DFT results

| formula | symmetry | case | method | result |
|---|---|---|---|---|
| InSbSeS2 | R3m | - | HSE06+D3 | dS/dΩ of the strongest Raman line with ω > 50 cm⁻¹ (HSE06) 12925.2 10⁻⁹ per cm and steradian; total Raman scattering efficiency above 50 cm⁻¹ (HSE06, LO modes excluded) 45466.9 10⁻⁹ per cm and steradian; area of the dominant Raman line normalised to that of the whole spectrum, from the HSE06 hybrid functional 28 %; highest zone-centre vibrational wavenumber from HSE06, excluding the LO shift 297 cm-1 |
| ZnSb2Te | R3m | - | HSE06 | calculated minimum direct band gap 0.51 eV; density ρ 5.54 g/cc |
| CsCd2AlTe4 | P3121 | - | r2SCAN | volume 36.7 Å³ per atom |
| α-Zr5Si4 | - | (103)-oriented surface | r2SCAN | E_surf 2.08 J/m^2 |